{"compound": "monoclinic HfO2", "space_group": "P21/c", "system": "C on O's site next to Ta on Hf's site, charge 0, spin 1/2, on the O site with 4 Hf at a mean 2.20 Å, about C1 symmetry, nucleus: Hf with 6 O at 2.03 to 2.25 Å and 1 C at 2.34 Å, 2.34 Å from the atom with the most spin", "method": "HSE06", "remark": "hardly checked against measurements for such a metal; this charge is never the stable one; the isotropic part lacks core polarization", "¹⁷⁷Hf principal hyperfine coupling constant (smallest in magnitude) [MHz]": 72.9, "¹⁷⁷Hf principal hyperfine coupling constant (middle by magnitude) [MHz]": 74.8, "principal component of A(¹⁷⁷Hf) with the largest absolute value [MHz]": 114}
{"compound": "HfSiO4", "space_group": "I41/amd", "system": "Al on Si's site next to N on O's site, charge +1, spin 1/2, about C1 symmetry, nucleus: Hf with 7 O at 2.01 to 2.43 Å and 1 N at 2.15 Å, 2.15 Å from the atom with the most spin", "method": "HSE06", "remark": "this charge is never the stable one; the isotropic part lacks core polarization", "¹⁷⁷Hf principal hyperfine coupling constant (smallest in magnitude) [MHz]": -13.1, "¹⁷⁷Hf principal hyperfine coupling constant (middle by magnitude) [MHz]": -14.5, "principal component of A(¹⁷⁷Hf) with the largest absolute value [MHz]": -16.1}